{"formula": "Zr(NMe2)4 adsorbed on bare wurtzite ZnO(10-10)", "case": "coverage 0.54 per nm², intact", "xc": "r2SCAN+rVV10", "remark": "not checked against measurements", "binding energy to the surface (negative if bound) [eV]": -4.18}
{"formula": "H2 on Ir(211) with 1.8 preadsorbed CH2CHCH2 per nm²", "case": "slab area 1.09 × 10⁻¹⁴ cm² per cell", "xc": "RPBE//rev-vdW-DF2", "remark": "the same calculation in rev-vdW-DF2 missed its lab check on clean surfaces; it may split as it lands", "ΔE_ads (negative for stable adsorption) [eV]": 0.02}